1. orthorhombic Sc3Mg2Cu2 (space group Cmmm, No. 65): r2SCAN interband imaginary permittivity ε″ at 0.5 eV 75, interband imaginary permittivity ε″ at 0.75 eV 54, interband imaginary permittivity ε″ at 1 eV 33, interband imaginary permittivity ε″ at 1.25 eV 25, interband imaginary permittivity ε″ at 1.5 eV 18, interband imaginary permittivity ε″ at 2 eV 14